First-principles data

BBa₂Ge₂N in Imm2, No. 44 / r²SCAN+rVV10 / average surface energy γ_avg of the Wulff particle: 0.38 J m-2 / dominant facet family's share of the equilibrium crystal shape (ECS) area: 73 % / equilibrium crystal shape (ECS) flatness: 5 / degree of elongation of the equilibrium particle shape: 1.22 / Wulff shape sphericity Ψ: 0.59 / E_f of a 5 nm nanoparticle: -0.818 eV per atom
Hf₅N₆Sn₂Ti₂ in P6̄m2, No. 187 / r²SCAN / average surface energy γ_avg of the Wulff particle: 0.76 J m-2 / dominant facet family's share of the equilibrium crystal shape (ECS) area: 68 % / equilibrium crystal shape (ECS) flatness: 3.96 / degree of elongation of the equilibrium particle shape: 1 / Wulff shape sphericity Ψ: 0.65 / E_f of a 5 nm nanoparticle: -1.422 eV per atom
F₂N₆Y₆Zr in R3̄m, No. 166 / r²SCAN+rVV10 / average surface energy γ_avg of the Wulff particle: 0.66 J m-2 / dominant facet family's share of the equilibrium crystal shape (ECS) area: 68 % / equilibrium crystal shape (ECS) flatness: 4.53 / degree of elongation of the equilibrium particle shape: 1 / Wulff shape sphericity Ψ: 0.61 / E_f of a 5 nm nanoparticle: -2.313 eV per atom
NiBO3 in R-3 / r²SCAN / average surface energy γ_avg of the Wulff particle: 0.86 J m-2 / equilibrium crystal shape (ECS) flatness: 1.44 / degree of elongation of the equilibrium particle shape: 1 / E_f of a 5 nm nanoparticle: -1.710 eV per atom
Cs₂H₅₂Mg₂₅ in C2/m, No. 12 / r²SCAN+rVV10 / average surface energy γ_avg of the Wulff particle: 0.29 J m-2 / dominant facet family's share of the equilibrium crystal shape (ECS) area: 66 % / equilibrium crystal shape (ECS) flatness: 3.53 / degree of elongation of the equilibrium particle shape: 1.01 / Wulff shape sphericity Ψ: 0.68 / E_f of a 5 nm nanoparticle: -0.236 eV per atom
orthorhombic lanthanum scandate / r²SCAN / average surface energy γ_avg of the Wulff particle: 1.28 J m-2 / dominant facet family's share of the equilibrium crystal shape (ECS) area: 59 % / equilibrium crystal shape (ECS) flatness: 1.02 / degree of elongation of the equilibrium particle shape: 1.02 / Wulff shape sphericity Ψ: 0.93 / E_f of a 5 nm nanoparticle: -3.696 eV per atom
Ni₇Pd₂ in Immm, No. 71 / r²SCAN / average surface energy γ_avg of the Wulff particle: 1.80 J m-2 / equilibrium crystal shape (ECS) flatness: 1.03 / degree of elongation of the equilibrium particle shape: 1.07 / Wulff shape sphericity Ψ: 0.91 / E_f of a 5 nm nanoparticle: 0.211 eV per atom
CoFe₂Te₃Tl in P2₁/m, No. 11 / r²SCAN / average surface energy γ_avg of the Wulff particle: 0.19 J m-2 / equilibrium crystal shape (ECS) flatness: 1.04 / degree of elongation of the equilibrium particle shape: 2.76 / Wulff shape sphericity Ψ: 0.83 / E_f of a 5 nm nanoparticle: -0.109 eV per atom
germanium dioxide (GeO₂) in I4/m, No. 87 / r²SCAN / average surface energy γ_avg of the Wulff particle: 0.73 J m-2 / dominant facet family's share of the equilibrium crystal shape (ECS) area: 75 % / equilibrium crystal shape (ECS) flatness: 1 / degree of elongation of the equilibrium particle shape: 2.08 / Wulff shape sphericity Ψ: 0.81 / E_f of a 5 nm nanoparticle: -1.675 eV per atom
La₂O₆W in P2₁2₁2₁, No. 19 / r²SCAN+U / average surface energy γ_avg of the Wulff particle: 0.86 J m-2 / dominant facet family's share of the equilibrium crystal shape (ECS) area: 31 % / equilibrium crystal shape (ECS) flatness: 1.08 / degree of elongation of the equilibrium particle shape: 1 / Wulff shape sphericity Ψ: 0.93 / E_f of a 5 nm nanoparticle: -3.169 eV per atom
AlCsGePd₂ in P4/nmm, No. 129 / r²SCAN+rVV10 / average surface energy γ_avg of the Wulff particle: 0.27 J m-2 / dominant facet family's share of the equilibrium crystal shape (ECS) area: 75 % / equilibrium crystal shape (ECS) flatness: 5.8 / degree of elongation of the equilibrium particle shape: 1 / Wulff shape sphericity Ψ: 0.58 / E_f of a 5 nm nanoparticle: -0.458 eV per atom
Ga11ZrO18 in Cm / r²SCAN / average surface energy γ_avg of the Wulff particle: 0.82 J m-2 / dominant facet family's share of the equilibrium crystal shape (ECS) area: 40 % / equilibrium crystal shape (ECS) flatness: 1.34 / degree of elongation of the equilibrium particle shape: 1.17 / Wulff shape sphericity Ψ: 0.85 / E_f of a 5 nm nanoparticle: -2.079 eV per atom
low-pressure magnesium boron nitride / r²SCAN / average surface energy γ_avg of the Wulff particle: 1.39 J m-2 / dominant facet family's share of the equilibrium crystal shape (ECS) area: 49 % / equilibrium crystal shape (ECS) flatness: 1 / degree of elongation of the equilibrium particle shape: 2.09 / Wulff shape sphericity Ψ: 0.89 / E_f of a 5 nm nanoparticle: -0.907 eV per atom
AlGd₂O₁₀RbTa₂ in P2₁/c, No. 14 / r²SCAN+rVV10 / average surface energy γ_avg of the Wulff particle: 0.82 J m-2 / dominant facet family's share of the equilibrium crystal shape (ECS) area: 63 % / equilibrium crystal shape (ECS) flatness: 3.09 / degree of elongation of the equilibrium particle shape: 1 / Wulff shape sphericity Ψ: 0.71 / E_f of a 5 nm nanoparticle: -3.252 eV per atom
CsSc2W6Si6N18 in C2/m / r²SCAN (remark: with most of the surface rearranged) / average surface energy γ_avg of the Wulff particle: 0.29 J m-2 / dominant facet family's share of the equilibrium crystal shape (ECS) area: 91 % / degree of elongation of the equilibrium particle shape: 1 / Wulff shape sphericity Ψ: 0.31
CaN₄ in Cmmm, No. 65 / r²SCAN / average surface energy γ_avg of the Wulff particle: 0.26 J m-2 / dominant facet family's share of the equilibrium crystal shape (ECS) area: 41 % / equilibrium crystal shape (ECS) flatness: 1.22 / degree of elongation of the equilibrium particle shape: 1.27 / E_f of a 5 nm nanoparticle: -0.290 eV per atom
GaHfRu₂ in Fm3̄m, No. 225 / r²SCAN / average surface energy γ_avg of the Wulff particle: 2.20 J m-2 / equilibrium crystal shape (ECS) flatness: 1 / degree of elongation of the equilibrium particle shape: 1 / Wulff shape sphericity Ψ: 0.96 / E_f of a 5 nm nanoparticle: -0.381 eV per atom
Sc3Te4 in Cmmm / r²SCAN+rVV10 / average surface energy γ_avg of the Wulff particle: 0.54 J m-2 / dominant facet family's share of the equilibrium crystal shape (ECS) area: 60 % / equilibrium crystal shape (ECS) flatness: 1.02 / degree of elongation of the equilibrium particle shape: 1.13 / Wulff shape sphericity Ψ: 0.86 / E_f of a 5 nm nanoparticle: -1.304 eV per atom
GeNb₃S₆ in P6₃/mcm, No. 193 / r²SCAN+rVV10 / average surface energy γ_avg of the Wulff particle: 0.59 J m-2 / dominant facet family's share of the equilibrium crystal shape (ECS) area: 66 % / equilibrium crystal shape (ECS) flatness: 4.4 / degree of elongation of the equilibrium particle shape: 1 / E_f of a 5 nm nanoparticle: -1.011 eV per atom
CsPr3Ru6Ir2Si6Sb2 in P-4m2 / r²SCAN / average surface energy γ_avg of the Wulff particle: 0.68 J m-2 / dominant facet family's share of the equilibrium crystal shape (ECS) area: 72 % / equilibrium crystal shape (ECS) flatness: 5.26 / degree of elongation of the equilibrium particle shape: 1 / Wulff shape sphericity Ψ: 0.61 / E_f of a 5 nm nanoparticle: -0.652 eV per atom
In3O4 in Fd-3m / PBEsol / average surface energy γ_avg of the Wulff particle: 0.50 J m-2 / equilibrium crystal shape (ECS) flatness: 1 / degree of elongation of the equilibrium particle shape: 1 / E_f of a 5 nm nanoparticle: -1.425 eV per atom
Al₆O in P3m1, No. 156 / r²SCAN+rVV10 / average surface energy γ_avg of the Wulff particle: 0.74 J m-2 / dominant facet family's share of the equilibrium crystal shape (ECS) area: 58 % / equilibrium crystal shape (ECS) flatness: 2.85 / degree of elongation of the equilibrium particle shape: 1 / Wulff shape sphericity Ψ: 0.75 / E_f of a 5 nm nanoparticle: -0.604 eV per atom
RbTe₁₄Y₅ in P2₁/m, No. 11 / r²SCAN+rVV10 / average surface energy γ_avg of the Wulff particle: 0.35 J m-2 / dominant facet family's share of the equilibrium crystal shape (ECS) area: 49 % / equilibrium crystal shape (ECS) flatness: 2.23 / degree of elongation of the equilibrium particle shape: 1.05 / Wulff shape sphericity Ψ: 0.82 / E_f of a 5 nm nanoparticle: -1.071 eV per atom
Gd2SiO5 in P21/c / r²SCAN+rVV10 / average surface energy γ_avg of the Wulff particle: 1.15 J m-2 / dominant facet family's share of the equilibrium crystal shape (ECS) area: 28 % / equilibrium crystal shape (ECS) flatness: 1.15 / degree of elongation of the equilibrium particle shape: 1.07 / Wulff shape sphericity Ψ: 0.88 / E_f of a 5 nm nanoparticle: -3.504 eV per atom